[r²SCAN+rVV10] H-passivated Ge(111), reaction SnCl2(g) + H* → SnHCl2* (insertion in a surface bond) at a surface Ge atom, slab model with a 1.25 nm² lateral cell: zero-point correction to the activation barrier (from the adsorbed state) = -0.03 eV, zero-point correction to the transition-state energy (relative to the separated reactants) = -0.04 eV, zero-point correction to the adsorption energy before reaction = 0.00 eV, zero-point correction to the reaction energy (from the separated reactants to the product) = 0.01 eV